Computed values

compound, symmetry, system, functional, remark, surface energy γ [J m⁻²]
InScN2(11-20), No. 156, thickness t = 7.1 Å, PET-OMat-S+D3(BJ) (machine-learned potential), -, 1.76
GaN(10-10), -, thickness t = 5.5 Å, r²SCAN, doubtful: it includes the strain energy of another functional's geometry, 1.92
TlMo3Se3(0001), No. 176, thickness t = 11.2 Å, MACE-MPA-0 (machine-learned potential), -, 0.70
orthorhombic SnTi3(001), -, thickness t = 7.0 Å, GGA-PBEsol, -, 1.84
HfTiS4, Pc, "(010) surface, 11.9 Å film", GGA-PBEsol, doubtful: it includes the strain energy of another functional's geometry, 0.54
ZrS2(100), No. 29, thickness t = 9.6 Å, optB88-vdW, doubtful: it includes the strain energy of another functional's geometry, 1.17
CuPt-ordered GaAlAs2, R3m, "(11-20) surface, 4.1 Å film", PET-OMAD-S+D3(BJ) (machine-learned potential), -, 0.86
InSb(110), -, thickness t = 4.6 Å, PET-OMAD-S (machine-learned potential), -, 0.38
RuSc3C4(100), No. 71, thickness t = 4.9 Å, PET-OMat-S (machine-learned potential), -, 1.61
TaAsP, C2/m, "(010) surface, 10.0 Å film", r²SCAN, -, 1.87
NiCoSi4(11-20), No. 166, thickness t = 5.7 Å, GGA-PBE, -, 1.57
Cd5S3Se2, R-3m, "(11-20) surface, 4.0 Å film", GGA-PBE, -, 0.32
Ga3Fe(100), No. 136, thickness t = 9.3 Å, GGA-PBEsol, doubtful, 2.05
InSc2YN4(100), No. 119, thickness t = 9.3 Å, CHGNet 0.3.0+D3(BJ) (machine-learned potential), -, 0.88
ScYN2(110), No. 123, thickness t = 14.2 Å, r²SCAN, doubtful: it includes the strain energy of another functional's geometry, 1.06
BiNaS2(11-20), No. 166, thickness t = 4.0 Å, GGA-PBEsol, -, 0.32